{"formula": "antiferrodistortive strontium titanium oxide", "case": "electron carriers", "xc": "r2SCAN with spin–orbit coupling", "Seebeck coefficient at 600 K (doping 1e+18 per cm³) [μV/K]": -712, "Seebeck coefficient at 600 K (doping 1e+19 per cm³) [μV/K]": -513, "Seebeck coefficient at 600 K (doping 1e+20 per cm³) [μV/K]": -318, "Seebeck coefficient at 600 K (doping 1e+21 per cm³) [μV/K]": -139}
{"formula": "Ag3Sn2Ge3P6", "sg": "I-43m, #217", "case": "electron carriers", "xc": "r2SCAN with spin–orbit coupling", "remark": "The undoped crystal's own electrons and holes change the coefficient by 10 μV/K or more up to 10¹⁸ per cm³ at 300 K, up to 10¹⁹ at 600 K and up to 10²⁰ at 900 K, and the second set's often at heavier doping and lower temperature too. Those values hang on the gap, and on giving electrons and holes the same relaxation time. r2SCAN usually makes a gap too narrow. HSE06 gives these bands a gap of 0.49 eV", "Seebeck coefficient at 900 K (doping 1e+18 per cm³) [μV/K]": -72, "Seebeck coefficient at 900 K (doping 1e+19 per cm³) [μV/K]": -100, "Seebeck coefficient at 900 K (doping 1e+20 per cm³) [μV/K]": -198, "Seebeck coefficient at 900 K (doping 1e+21 per cm³) [μV/K]": -98}
{"formula": "La3CoGaS7", "sg": "P63, #173", "xc": "r2SCAN", "rms displacement along one axis at 0 K (La) [Å]": 0.038, "rms displacement along one axis at 0 K (Co) [Å]": 0.049, "rms displacement along one axis at 0 K (Ga) [Å]": 0.043, "rms displacement along one axis at 0 K (S) [Å]": 0.053}
{"formula": "MAX-phase niobium gallium carbide", "xc": "r2SCAN", "rms displacement along one axis at 298 K (Nb) [Å]": 0.055, "rms displacement along one axis at 298 K (Ga) [Å]": 0.090, "rms displacement along one axis at 298 K (C) [Å]": 0.064}
{"formula": "Co2FeGa", "sg": "P4/mmm, #123", "xc": "r2SCAN", "nearest neighbours (Co–Fe) [Å]": 2.46, "nearest neighbours (Co–Ga) [Å]": 2.46}
{"formula": "olivine-type NaHoGeO4", "xc": "r2SCAN", "strongest infrared line [cm-1]": 649, "strongest infrared line's intensity [km/mol]": 543, "total infrared intensity [km/mol]": 3957, "highest polar longitudinal frequency [cm-1]": 859}
{"formula": "CuGaTeSe", "sg": "Cc, #9", "case": "valence-band holes", "xc": "r2SCAN with spin–orbit coupling", "remark": "The undoped crystal's own electrons and holes change the coefficient by 10 μV/K or more up to 10¹⁹ per cm³ at 900 K, and the second set's often at heavier doping and lower temperature too. Those values hang on the gap, and on giving electrons and holes the same relaxation time. r2SCAN usually makes a gap too narrow. HSE06 gives these bands a gap of 1.26 eV", "Seebeck coefficient at 600 K (doping 1e+18 per cm³) [μV/K]": 566, "Seebeck coefficient at 600 K (doping 1e+19 per cm³) [μV/K]": 377, "Seebeck coefficient at 600 K (doping 1e+20 per cm³) [μV/K]": 204, "Seebeck coefficient at 600 K (doping 1e+21 per cm³) [μV/K]": 92}
{"formula": "NaNbN2", "sg": "R-3m, #166", "xc": "HSE06 with spin–orbit coupling", "undoped conductivity over relaxation time (900 K) [×10¹⁸ per Ω m s]": 0.00012}
{"formula": "TiSnO4", "sg": "I41md", "xc": "r2SCAN", "remark": "signs depend on the cell's orientation", "ions' part of the Pockels coefficient (r51) [pm/V]": -4.56, "ions' part of the Pockels coefficient (r13) [pm/V]": 1.66, "ions' part of the Pockels coefficient (r33) [pm/V]": -1.02}
{"formula": "GaPO3Se", "sg": "P1, #1", "xc": "r2SCAN", "remark": "signs depend on the cell's orientation", "second-harmonic coefficient (d13) [pm/V]": 3.78, "second-harmonic coefficient (d33) [pm/V]": -2.56, "second-harmonic coefficient (d12) [pm/V]": -1.82, "second-harmonic coefficient (d14) [pm/V]": 1.31, "second-harmonic coefficient (d11) [pm/V]": -1.17, "second-harmonic coefficient (d16) [pm/V]": 0.65}
{"formula": "Ba3Te2S", "sg": "P-3m1, #164", "case": "valence-band holes", "xc": "HSE06 with spin–orbit coupling", "highest power factor over relaxation time (with a coefficient of at least 100 microvolt per K, 600 K) [×10¹⁰ W/(m K² s)]": 10}
{"formula": "Sr2Mg2P3", "sg": "C2/m", "xc": "r2SCAN", "mean on site force constant (Sr) [N/m]": 73, "mean on site force constant (Mg) [N/m]": 98, "mean on site force constant (P) [N/m]": 110}